1. L12 Ag$_{3}$In: PBEsol+SOC (remark: without LO-TO splitting) top optical phonon 158 cm-1
2. 27R-SiC (R3m), +3% uniaxial strain along [1-100]: HSE lattice constant a 3.138 Å, lattice constant c 67.71 Å, density 3.169 g/cm³, mean distance to the nearest neighbour 1.889 Å, shortest distance from Si to its first shell of neighbours 1.887 Å, longest distance from Si to its first shell of neighbours 1.917 Å; vs experiment: unstrained SiC (27R, R3m): a = 3.073, c = 67.86 Å, density 3.21 g/cm³
3. 4H-Ag (P63/mmc), -2% biaxial strain in the (0001) plane: r²SCAN (remark: doubtful) energy relative to the unstrained cell 8.920 meV/atom
4. rhombohedral Ga$_{3}$BP$_{4}$ (R3m): HISS calculated band gap 1.96 eV
5. SrCa2F6 (P-31m), +1.6% biaxial strain in the (0001) plane: WC calculated smallest direct gap 6.727 eV
6. tetragonal rubidium gold iodide (Rb$_{3}$AuI$_{2}$) (I4/mmm): WC calculated smallest direct gap 3.073 eV
7. triclinic SeTe$_{2}$ (P1), +1% biaxial strain in the (001) plane, other dimensions held: HSE06+D3 lowest optical phonon at the zone centre (negative if imaginary) 43.59 cm⁻¹
8. 1T-HfSe2 (P-3m1), +0.8% uniaxial strain along [1-100]: HSE06+D3 (remark: without LO-TO splitting) top optical phonon 227 cm-1
9. trigonal intermetallic CoNiCuSn$_{2}$ (P3m1): LDA volume 15.1 Å³/atom
10. tetragonal yttrium rhodium nickel boride (YRh$_{2}$NiB) (P4/mmm): r²SCAN resistivity times mean free path, ρλ (along c) 136.0 10⁻¹⁶ Ω m²
11. KZn2AlO4 (potassium zinc aluminum oxide) (I-42m): EV93 (remark: doubtful) hole mass (harmonic mean over directions) 2.805 m_e
12. orthorhombic intermetallic Li$_{2}$LaPd$_{2}$ (Fmmm): r²SCAN volume 19.6 Å³/atom